First-principles data

[r²SCAN] oxygen vacancy with incorporated fluorine near the interface between amorphous La₂O₃ and the amorphous HfO₂ beneath it, at a depth of 0.5 Å in amorphous HfO₂ from interface 1 (remark: one site in one model; shallow levels aren't counted): lowest-formation-energy charge state across the whole amorphous La₂O₃ band gap = 1 e